Calculations on an extra H atom in amorphous TaC (in one cell, at the highest saddle of the easiest endless path, with nearby atoms C 1.41, Ta 1.94, Ta 1.95, Ta 2.36 Å away) with r2SCAN meta-GGA (remark: a learned potential made the glass) yield a ν_imag of H, frozen host, lowest of three modes of 776 cm^-1, an intermediate of the three vibrational eigenfrequencies of the H atom in a static host of 768 cm^-1 and a highest of the three local vibrational mode (LVM) frequencies of H in the frozen host of 1660 cm^-1.